First-principles data

When VCrTe3 (R-3) is calculated with PET-OMat-S (machine-learned potential), the formation energy is -0.26 eV per atom.

When As4S4TeSe (Imm2) is calculated with rev-vdW-DF2, the formation energy is -0.03 eV per atom.

When InAl2N3 (R3) is calculated with DFT-LDA (remark: doubtful: it includes the strain energy of another functional's geometry), the formation energy is -1.30 eV per atom.

We ran DFT (PBEsol) on monoclinic In2Ge2O7 and found that its formation energy is -1.72 eV per atom.

We ran MACE-MPA-0 (machine-learned potential) on SiGe7 (R3) and found that its formation energy is 0.15 eV per atom.

When Ta2W4CN5 (Cm) is calculated with PET-OMat-S (machine-learned potential), the formation energy is -0.52 eV per atom.

We ran WC on SrPb3 (Pm-3m) and found that its formation energy is -0.44 eV per atom.

When Na8TiSn3O12 (C2) is calculated with MACE-MPA-0 (machine-learned potential), the formation energy is -2.02 eV per atom.